[r2SCAN+rVV10] hydroxylated α-Al2O3(0001), with 15.3 bridging OH per nm², band of the O-H stretch of hydrogen-bonded OH bonded to two Al and Hf (the higher in wavenumber of 2 such; one mode per cell) at the reacting site after the step O-HfCl3* + H2O → O-HfCl2(OH)* + HCl (earlier: HfCl4 binds at O-H and loses Cl as HCl), 1.4 nm² cell (remark: the product may have lower forms): mean length of the stretching bonds = 0.983 Å, Cartesian force constant between the bond's two atoms (along the bond) = 40.0 eV/Å², hydrogen-bond length from H to O = 2.04 Å
[r²SCAN] Al on Pd's site in amorphous Pd80Si20, mean over sites (remark: not checked against measurements; a learned potential made the glass): substitution energy (against bulk Al and bulk Pd) = -0.89 eV
[r2SCAN+rVV10] clean (100)-oriented TiN surface, Cl atom (in Cl4Mo; bonded to Mo, and to Ti of the surface; one of 4 alike) of the adsorbed product of the step MoCl5 → MoCl4* + Cl*, areal coverage of 0.86 per square nanometer (remark: the product may have lower forms): bond length Cl-Mo = 2.44 Å, bond length Cl-Ti (to the surface) = 2.46 Å, height above the adsorbate-free surface's top heavy atom = 2.5 Å
[PBE0-D3(BJ)//ωB97X-D3(BJ)] gas-phase ion-pair formation e⁻ + MoCpCl(CO) → MoCp(CO)⁺ + Cl⁻ + e⁻ (remark: not checked against measurements): thermochemical threshold energy at 0 K = 7.38 eV
[optB88-vdW//rev-vdW-DF2] reaction Ti(CH3CH(CH2)CH3)(N(CH3)2)2Cl* → Ti(CH3C(CH2)CH3)(N(CH3)2)2Cl* + H* on Al-terminated Al3Ti(110) (remark: this method puts whole depositions too far uphill): reaction energy (each species adsorbed separately) = 0.33 eV
[r2SCAN+rVV10] clean copper (111) surface, reaction Hf(NEtMe)4 → Hf(NEtMe)3* + NEtMe* (Hf(NEtMe)4 = tetrakis(ethylmethylamido)hafnium) at a full inhibitor layer of acetic acid (bound by AcOH → C2H3O2* + ½ H2; 6.7 per nm²), less one molecule per cell,, 1.48 nm² periodic slab model (remark: not checked against measurements; the inhibitors move aside, over an unknown barrier): transition-state energy (relative to the separated reactants) = 0.52 eV, activation barrier (from the adsorbed state) = 1.31 eV, shift of the transition-state energy by the inhibitor (inhibited less uninhibited surface, each at its best site) = 2.04 eV, reaction energy (from the separated reactants to the adsorbed products) = -1.30 eV
[r2SCAN+rVV10] wurtzite ZnO with 16.7% Na and 16.7% Al on the cation sublattice, unstressed, one Zn₃₂Na₈Al₈O₄₈ SQS, +P to −P along the lowest unconstrained path located, 48 f.u. switched (remark: not checked against measurements): switching barrier = 42.0 meV per formula unit
[a mean-field microkinetic model on r2SCAN+rVV10//rev-vdW-DF2 (worse than guessing on published processes)] RhAl film grown by thermal ALD from sequential Rh(CH₂CHCH₂)(CO)₂ and Al(C₂H₅)₃ exposures, in that order, on Al/Rh-terminated RhAl(110), doses: 10 Pa for 2 s then 100 Pa for 10 s, with 5 s purges (remark: this model missed its lab check; the model has no sink for the precursor's carbon, so any that stays limits growth; no growth of RhAl, with solid C favoured; that may be false, as this functional puts deposition too far uphill): net Al growth per cycle (100 °C) = 0.00 atoms/nm², net Rh growth per cycle (100 °C) = 0.00 atoms/nm², net Al growth per cycle (200 °C) = 0.00 atoms/nm², net Rh growth per cycle (200 °C) = 0.00 atoms/nm²
[RPBE//rev-vdW-DF2] the reaction Al(CH3)(Cp)* → Al(CH3)* + (Cp)* on Al/Ni-terminated NiAl(110) (remark: the saddle is mainly another motion than the bond's breaking): activation barrier from the adsorbed reactant = 0.44 eV
[LC-ωPBE-D3(BJ)/SMD//B3LYP-D4] Sn-O bond breaking by HF(aq) plus H₃O⁺(aq) in SnO₂ modeled as a Sn(OH)₃-OSn(OH)₃ cluster, microsolvated by 3 additional H2O, c(preassociated etchant) = 1 mol/L, entering ligand first adds to the metal center (remark: this method missed its lab check; the change with temperature is unreliable; the metal has fewer neighbors than in many solids, so may react far more easily than its film; the metal may hold too few waters; ωB97M-V's barriers on metals are below measured ones; forms with a further bridge, which can be much lower, were left out): log10 of the Eyring rate per bond in s⁻¹ (80 °C, 1 mol/L of preassociated etchant) = 6.2
[RPBE] Sc in bcc Mo at the Σ = 3 symmetric tilt boundary, GB plane (111), rotation axis [11̄0], Γ = 1/0.69 atoms/nm² (remark: the same calculation in r2SCAN missed its lab check): segregation energy from a substitutional site in bulk Mo (negative if bound) (most stable site) = -0.41 eV
[r2SCAN on r2SCAN+rVV10 geometries] Ir(111), with a quarter layer of O in fcc hollows (2×2), intact adsorbed ClF3, coverage 0.98 per nm² (remark: partly dissociated, with a bond stretched by over 18%; at best metastable, as a reacted form is lower): work function with the adsorbate = 5.99 eV